Calculated properties

At the MACE-MPA-0 (machine-learned potential) level, TiSi2O6 (space group C2) shows a heat of formation of -3.03 eV/atom. At the PET-OMat-S (machine-learned potential) level, Li₂NiTiS₄ (space group P2/m) (uniaxially strained by -1% along [001]) shows a strain energy per atom of 0.379 meV per atom and an axial stress under uniaxial loading (tensile positive) of -0.710 GPa.